Simulation summary

clean W(110), reaction [C2H5S]* + Hf(NMe2)4 → NMe2* + [C2H5S]Hf(NMe2)3 (Hf(NMe2)4 = tetrakis(dimethylamido)hafnium) at a full inhibitor layer of ethanethiol (bound by EtSH → C2H5S* + ½ H2; 6.1 per nm²), 10 Pa gas pressure, 1.48 nm² cell by transition-state theory on rev-vdW-DF2//r2SCAN+rVV10 (remark: not checked against measurements; from a constrained structure, not a true saddle; with estimated vibrations) → decadic logarithm of the rate coefficient in s⁻¹ for reaction out of the adsorbed state at 250 °C -40.9
clean Mo(110), bis(ethylbenzene)molybdenum adsorbed on a full inhibitor layer of 3-hexyne (bound by hexyne → C6H9* + ½ H2; 3.3 per nm²), 1.54 nm² of surface per supercell by transition-state theory on optB88-vdW//r2SCAN+rVV10 (remark: not checked against measurements; a structure isn't fully relaxed; with estimated vibrations) → Arrhenius activation energy of molecular desorption at 250 °C 0.91 eV, base-10 logarithm of the rate constant for desorption of the intact molecule in s⁻¹ at 150 °C 7.6, base-10 logarithm of the rate constant for desorption of the intact molecule in s⁻¹ at 250 °C 9.7, base-10 logarithm of the rate constant for desorption of the intact molecule in s⁻¹ at 350 °C 11.1
Ga dangling bond (backed by three N) with added H near the interface of Al2O3 on Al0.25Ga0.75N(0001), depth 0.8 Å in the Al₀.₂₅Ga₀.₇₅N, Ga-polar (0001) face against Al₂O₃, interface 1 by r2SCAN (remark: one site in one model; a lower structure may be missing; not checked against measurements) → binding energy (positive if bound) relative to interstitial H 5.0 Å into the Al0.25Ga0.75N (Fermi level at mid-gap of Al0.25Ga0.75N) 1.33 eV, binding energy (positive if bound) relative to interstitial H 5.0 Å into the Al0.25Ga0.75N (Fermi level at the CBM of Al0.25Ga0.75N) 2.37 eV
elementary step SiI₂CH₃* + * → SiICH₃* + I* on TaSi₂(101̄2) with Si termination by r2SCAN+rVV10//rev-vdW-DF2 (remark: the same calculation in rev-vdW-DF2 missed its lab check) → activation energy (Ea) relative to the adsorbed reactant state 0.12 eV
monoclinic gallium(III) oxide, Hᵢ–Oᵢ, charge -1, C1 but nearly Cs symmetry, atom: the defect's O, with 1 H, 3 Ga and 3 O as neighbours by r2SCAN → ωE (stiffest axis, all other atoms clamped) 952 cm-1, single-atom vibrational frequency along the axis of intermediate stiffness with all other atoms frozen 636 cm-1, Einstein wavenumber along the softest principal axis (all other atoms fixed) 451 cm-1
4H-silicon carbide (space group P6₃mc, hexagonal), Cu_C center, Wyckoff site 2a, coordination number 4 with Si ligands, mean distance 1.89 Å, optimal growth conditions for this dopant, elemental-referenced chemical potentials -0.1 eV (Cu) and -0.59 eV (C) by r2SCAN with HSE06 band edges (remark: not checked against measurements) → defect formation energy of the +2 charge state for EF at the valence band edge 2.90 eV, defect formation energy of the +1 charge state for EF at the valence band edge 4.25 eV, defect formation energy of the 0 charge state for EF at the valence band edge 6.12 eV, defect formation energy of the -1 charge state for EF at the valence band edge 8.80 eV, defect formation energy of the -2 charge state for EF at the valence band edge 11.88 eV, defect formation energy E^f for a mid-gap Fermi level 5.82 eV
adsorbed BH₃ on Co(0001) by detailed balance with unit sticking on rev-vdW-DF2 (remark: this method missed its lab check on binding energies) → log10 k_des (s⁻¹) at 200 °C -8.0, log10 k_des (s⁻¹) at 300 °C -3.7, log10 k_des (s⁻¹) at 400 °C -0.7
Cu(110) under 1.5% of biaxial tension by PBEsol → vacuum work function 4.52 eV
surface reaction CNH₂* → CNH* + H* on the Si-terminated MnP-type RhSi(011) surface (axes b < a < c) by rev-vdW-DF2 → length of the breaking N-H bond in the transition state 1.52 angstrom, magnitude of the imaginary vibrational wavenumber at the saddle point, slab kept rigid 917 cm-1, net Bader charge of the adsorbate at the transition state -0.64 e, ΔZPE‡ (forward) -0.23 eV
beta-silicon nitride (space group P6₃/m, hexagonal), Bi_Si center, charge -1, atom: N with 2 Si at 1.70 Å and 1 Bi at 2.18 Å, 1.9 Å from the defect by r2SCAN ΔSCF (remark: such values missed their lab check) → N 1s binding energy shift with respect to the corresponding site in the pristine bulk -1.41 eV, N 1s core-level binding energy shift relative to the average over N sites in the perfect crystal -1.31 eV, N 1s BE shift due to initial-state effects, relative to the same lattice site in the pristine bulk -0.94 eV, core-hole screening component of the nitrogen 1s XPS chemical shift vs. the same crystallographic site in the defect-free crystal -0.47 eV
interstitial O in amorphous In-Ga oxide (In:Ga = 3:1), at a site where it rests at charge 0 as a peroxide ion, with O bonded to In at 2.11 Å, In at 2.13 Å, and O bonded to In at 2.12 Å, Ga at 2.14 Å by HSE06 (remark: a learned potential made the glass; not checked against measurements, and a related check on crystals missed; the RPA puts such levels lower in energy; one site in one model; includes a lasting rearrangement of the glass) → (0/2-) transition level below the conduction band 0.65 eV
Si(111) with a monolayer of H (one on each outermost Si atom), etch step (*Si)3Si• + CCl4(g) → (*Si)3SiCl + CCl3(g) (the dangling bond taking Cl from CCl4), simulation box with 1.15 nm² in-plane area by r2SCAN+rVV10 (remark: not checked against measurements) → adsorption energy of the pre-reaction complex (negative if exothermic) -0.38 eV, reaction energy from separated reactants to separated products -1.48 eV, energy of the adsorbed products relative to the separated reactants -1.74 eV, desorption energy of the gas-phase product 0.26 eV
gaseous BH2 by PBE0-D3(BJ) → electric dipole moment 0.50 D, HOMO eigenvalue -6.16 eV, computed E_gap (HOMO-LUMO) 3.82 eV, E_ZPVE 37.8 kJ/mol, standard molar entropy at 298 K 194 J/(mol K), wavenumber of the strongest IR-active mode in the harmonic approximation 2755 cm-1
the gas-phase dissociative electron attachment e⁻ + SiCl2I → SiClI⁻ + Cl by r2SCAN-D4//ωB97X-D3(BJ) (remark: not checked against measurements) → Eth (thermochemical, 0 K) 1.52 eV
surface dissociation step SiH₃* + * → SiH₂* + H* on Si/Ti-terminated Ti₅Si₃(0001) by rev-vdW-DF2 (remark: not checked against measurements; the program warned about an electronic state) → ΔEr (each adsorbed species calculated separately) -0.65 eV
the gas-phase ligand exchange InCp + Al(CH3)3 → In(CH3) + Al(CH3)2Cp by transition-state theory with Eckart tunneling on PBE0-D3(BJ)//ωB97X-D3(BJ) (remark: not checked against measurements; a lower saddle may exist) → log10 of the bimolecular rate constant in cm³/(molecule·s) at 100 °C (high-pressure limit) -26.5, log10 of the bimolecular rate constant in cm³/(molecule·s) at 200 °C (high-pressure limit) -23.9, log10 of the bimolecular rate constant in cm³/(molecule·s) at 300 °C (high-pressure limit) -22.2, log10 of the bimolecular rate constant in cm³/(molecule·s) at 400 °C (high-pressure limit) -20.9
gaseous CH2Ph⁻, singlet, anion of: benzyl radical by ωB97X-D3(BJ) → Hirshfeld group charge of CH₂ -0.35 e, charge from Hirshfeld population analysis on the C atom with no H attached -0.09 e, minimum Hirshfeld group charge q(CH) -0.17 e, most positive Hirshfeld charge on a single CH group -0.09 e
amorphous In-Ga-Zn oxide (In:Ga:Zn = 2:1:1), O atom (bonded to 3 In; 3.09 Å from the defect) at an O vacancy (charge 0; the missing O was bonded to 3 In and 1 Zn; nearest metals Zn at 1.7 Å, In at 2.1 Å, In at 2.1 Å, In at 2.6 Å and In at 3.5 Å) by LAK on r2SCAN geometries (remark: such values missed their lab check; a learned potential made the glass) → ¹⁷O quadrupolar coupling constant C_Q 4.25 MHz
reaction cyclo[C(C(C)(CH2))CHCHC(CO)CHCH]* → cyclo[C(C(C)(CH2))CHCHCCHCH]* + CO* on Ru(10-11) by harmonic transition-state theory on RPBE//rev-vdW-DF2 → log10 of the rate constant of the forward reaction in s⁻¹ at 200 °C 8.0, log10 of the rate constant of the forward reaction in s⁻¹ at 300 °C 9.2, log10 of the rate constant of the forward reaction in s⁻¹ at 400 °C 10.0, base-10 logarithm of the per-site reverse rate constant in s⁻¹ at 300 °C and unit coverages 6.0
substrate-free TiO₂ film (tetragonal rutile, P42/mnm) with (101) orientation and 7 layers of cations, pristine surface by one-shot HSE06 on r2SCAN+rVV10 orbitals and geometries (remark: not checked against measurements) → E_surf (mean of both faces) 1.13 J m-2
the reaction AlH(CH3)Cl* → AlHCl* + CH3* on Al-terminated θ-CuAl2(001) by r2SCAN+rVV10//rev-vdW-DF2 (remark: the same calculation in rev-vdW-DF2 missed its lab check) → activation energy (Ea) relative to the adsorbed reactant state 0.54 eV, energy of the activated complex relative to the reactant in the gas phase -1.41 eV
the gas-phase dissociative electron attachment e⁻ + CFBrI → CFBr⁻ + I by B2GP-PLYP-D3(BJ)//ωB97X-D3(BJ) (remark: not checked against measurements) → Eth (thermochemical, 0 K) 0.02 eV
SiHBr* → SiH* + Br* on the Si/Ti-terminated C54-TiSi₂(131) surface (lattice parameters a < b < c) by harmonic transition-state theory on RPBE//rev-vdW-DF2 → log10 of the rate constant of the forward reaction in s⁻¹ at 200 °C 12.3, log10 of the rate constant of the forward reaction in s⁻¹ at 300 °C 12.4, log10 of the rate constant of the forward reaction in s⁻¹ at 400 °C 12.4, base-10 logarithm of the per-site reverse rate constant in s⁻¹ at 300 °C and unit coverages 6.4
ordered Hf₀.₅Zr₀.₅O₂ (space group Cmmm, orthorhombic), Si_O center, at the 4g position coordinated by 1 Hf and 2 Zr atoms, mean bond length 2.10 Å by HSE06 (remark: a further charge may be stable) → most positive stable charge state 6 e, q_min (lowest stable charge state) -4 e